Simulation summary

formula  symmetry  functional  formation energy [eV per atom]
Ta₇Hf₃C₆  R3̄m  DFT (r2SCAN)  -0.8
CuAgBaSiTe₄  I4̄  HSE06+D3  -0.6
RuFeCs₄O₆  P1̄  r2SCAN+U  -1.6
W₂VTiC₄  P3̄m1  DFT (r2SCAN)  -0.4